Calculated properties

| Crystal | System | Method | Remark | Result |
|---|---|---|---|---|
| interstitial O near the SiO₂/Si(110) interface | 9.3 Å into the Si from interface 1, bonded to 2 Si at charge 0, Fermi level at the VBM of Si, against O2 molecules | HISS | one site in one model; not checked against measurements | ΔEf, charge state 0 -2.83 eV |
| α-cristobalite SiO2(101) with 2.4 OSiMe3 and 2.4 OH per nm² | C atom (in a molecule with no bond to the surface; bonded to H, 2 C and Hf; one of 8 alike) of intact adsorbed Hf(MeCp)2Me(OMe), coverage 0.61 per nm² | HSE06 ΔSCF on r²SCAN+rVV10 geometries | not checked against measurements; one of several forms of this termination | core-level C 1s binding-energy shift (relative to C bonded to H, 2 C and Hf in gaseous Hf(MeCp)2Me(OMe), a mean over 8 such atoms) -0.80 eV |